DFT results

Crystal & Symmetry & Case & Theory & Remark & Result \\
\hline
La₂TiZnBiAsO₂ & I2₁2₁2₁, #24 & - & HSEsol & - & average DOS within approximately ±0.4 eV of the Fermi level 0.383 states/eV per atom \\
InGaAl3N5 & Cm & C substituting for N (next to 2 Al, 1 Ga and 1 In), 1 in 15 & r2SCAN+rVV10 & - & substitution energy 4.15 eV \\
A-type Tb₂O₃ & - & (0001) surface plane, 17.3 Å film & GGA-PBEsol & - & net magnetic moment μ 2.40 μB per atom \\
α-FeSi₂ & - & substitutional Mo impurity at the Si site, 1 in 16 & GGA-PBEsol & - & average DOS within approximately ±0.4 eV of the Fermi level 0.493 states/eV per atom \\
SrCa₂Ga₂ & P4/mbm, #127 & - & WC & doubtful & average DOS within approximately ±0.4 eV of the Fermi level 0.772 states/eV per atom \\
Bi2Te3-type In₂Te₃ & - & substitutional Na impurity at the In site, 1 in 14 & r2SCAN+rVV10 & - & unit-cell edge length a 4.312 Å; average nearest-neighbor distance at the 6-coordinate dopant site 3.147 Å \\
Ba₂Cu₂O₃ & - & (100)-oriented slab, about 13 Å thick (on the ordered crystal's own axes) & DFT-LDA & - & ionisation energy 3.66 eV \\
Rh₅Si₃ & Pbam, #55 & (010) surface plane, 5.1 Å film & r²SCAN & - & surface energy 2.02 J m⁻² \\